Calculated properties

| crystal | system | functional | net unpaired spin inside the atomic Voronoi polyhedron [electrons] |
|---|---|---|---|
| diamond cubic Si | substitutional In dopant adjacent to a substitutional In dopant (In_Si–In_Si), charge -1, spin 1/2, about D3d symmetry, nucleus: Si with 4 Si at 2.33 to 2.36 Å, 3.92 Å from the atom with the most spin, mean of 12 alike | r²SCAN on HSE06 geometries | 0.001 |